DD-PBE0 on HSE06 geometries predicts that the Na-Cu pair (Na$_{Zn}$–Cu$_{Zn}$) in B4 zinc oxide (charge 0, spin 1, about Cs symmetry, nucleus: Zn with 4 O at 1.96 to 1.97 Å, 3.25 Å from the atom with the most spin, mean of 2 alike) (remark: the isotropic part lacks core polarization) has an isotropic hyperfine coupling constant of ⁶⁷Zn of -3.81 MHz and a Zn-67 anisotropic HFCC A$_{dip}$ (A∥ = A$_{iso}$ + 2A_dip) of 0.49 MHz.